Simulation summary

Formula & System & Method & Remark & Ru Bader charge (ground state) [e] & Q_Bader of Ru (final state, incl. core-hole charge) [e] & Screening electrons gained by the adsorbate with the core hole (Bader count, which overstates charge transfer) \\
\hline
clean RuAl(110) slab & Ru atom (bonded to 4 O, and to 2 Al and 2 Ru of the surface) of intact adsorbed RuO4, at a coverage of 1.00/nm² & r2SCAN on r2SCAN+rVV10 geometries & partly dissociated, with a bond stretched by over 18%; at best metastable, as a reacted form is lower & 0.50 & 0.27 & 1.07 \\